## BaTa2O6 (P-31m), (11-20) surface, 10.7 Å film
DFT-HSE06 results
electron affinity χ: 2.5 eV

## LaPt6Ga4 (P-6m2), neutral Pt vacancy (11-fold site), 33-atom cell
r2SCAN+SOC results
density of states within about 0.4 eV of the Fermi energy: 0.388 states/eV per atom